Simulation summary

We ran r2SCAN meta-GGA on tetragonal ordered Sr3In0.5Al0.5 (I4/mmm, tetragonal) and found that its total density of states (TDOS) at EF is 0.42 per eV per atom and its bare Sommerfeld coefficient is 3.92 mJ/(mol K²).

When tetragonal BaYAu (P4/nmm, tetragonal) is calculated with r2SCAN meta-GGA, the total density of states (TDOS) at EF is 1.06 per eV per atom and the bare Sommerfeld coefficient is 7.47 mJ/(mol K²).